Relaxed structures from a DFT study of the recoil ejection of N from the surface of bare θ-TaN(0001), ending in Ta

They can include metastable forms, forms that only their symmetry keeps from distorting, and reference structures, such as a clean host or a free molecule. Many lattices were held, and may come from another functional. Learned potentials proposed many of the starting structures, and made any amorphous part.

A slab (36 N and 48 Ta atoms), relaxed in r2SCAN with the first 36 atoms held:
84
Lattice="10.1499 0 0 -5.0749 8.79 0 0 0 22.6" pbc="T T F"
Ta 0 0 2
Ta 5.075 0 2
Ta 2.537 1.465 2
Ta 7.612 1.465 2
Ta 0 2.93 2
Ta 5.075 2.93 2
Ta -2.537 4.395 2
Ta 2.537 4.395 2
Ta 0 5.86 2
Ta 5.075 5.86 2
Ta -2.537 7.325 2
Ta 2.537 7.325 2
N 3.383 0 3.44
N 8.458 0 3.44
N 0.846 1.465 3.44
N 5.921 1.465 3.44
N -1.692 2.93 3.44
N 3.383 2.93 3.44
N 0.846 4.395 3.44
N 5.921 4.395 3.44
N -1.692 5.86 3.44
N 3.383 5.86 3.44
N -4.229 7.325 3.44
N 0.846 7.325 3.44
Ta 0 0 4.88
Ta 5.075 0 4.88
Ta 2.537 1.465 4.88
Ta 7.612 1.465 4.88
Ta 0 2.93 4.88
Ta 5.075 2.93 4.88
Ta -2.537 4.395 4.88
Ta 2.537 4.395 4.88
Ta 0 5.86 4.88
Ta 5.075 5.86 4.88
Ta -2.537 7.325 4.88
Ta 2.537 7.325 4.88
N 3.383 0 6.329
N 8.458 -0.001 6.329
N 0.846 1.465 6.329
N 5.92 1.465 6.329
N -1.692 2.93 6.329
N 3.383 2.93 6.329
N 0.846 4.395 6.329
N 5.92 4.395 6.329
N -1.692 5.859 6.329
N 3.383 5.86 6.329
N -4.229 7.324 6.329
N 0.846 7.324 6.329
Ta 0.001 0.002 7.783
Ta 5.076 0.002 7.783
Ta 2.538 1.466 7.783
Ta 7.613 1.466 7.783
Ta 0.001 2.931 7.783
Ta 5.076 2.931 7.783
Ta -2.537 4.396 7.784
Ta 2.538 4.396 7.784
Ta 0.001 5.861 7.783
Ta 5.076 5.861 7.783
Ta -2.537 7.326 7.783
Ta 2.538 7.326 7.783
N 3.383 0 9.199
N 8.458 0 9.2
N 0.845 1.465 9.199
N 5.921 1.465 9.199
N -1.692 2.93 9.199
N 3.383 2.93 9.2
N 0.846 4.395 9.199
N 5.921 4.395 9.2
N -1.692 5.86 9.199
N 3.383 5.86 9.2
N -4.229 7.325 9.199
N 0.846 7.325 9.199
Ta 2.536 1.463 10.672
Ta 7.611 1.463 10.672
Ta -0.002 2.928 10.671
Ta 5.073 2.928 10.672
Ta 2.536 4.393 10.672
Ta 7.611 4.393 10.672
Ta -0.001 5.858 10.671
Ta 5.074 5.858 10.672
Ta -2.539 7.323 10.671
Ta 2.536 7.323 10.672
Ta -0.001 8.788 10.672
Ta 5.074 8.788 10.672
